1. Co(Me-amd)2/SiH4 thermal ALD process for CoSi2 on the Co/Si-terminated CoSi2(110) surface, doses: 10 Pa for 2 s then 100 Pa for 10 s, with 5 s purges, Me-amd: N,N'-dimethylacetamidinate: a mean-field microkinetic model on RPBE//rev-vdW-DF2 (worse than guessing on published processes) (remark: this model missed its lab check; the model has no sink for the precursor's carbon, so any that stays limits growth; no growth of CoSi2; that may be false, as this functional puts deposition too far uphill; not yet steady) net number of Co atoms deposited per unit area per cycle at 100 °C 0.00 atoms/nm², net number of Si atoms deposited per unit area per cycle at 100 °C 0.0081 atoms/nm²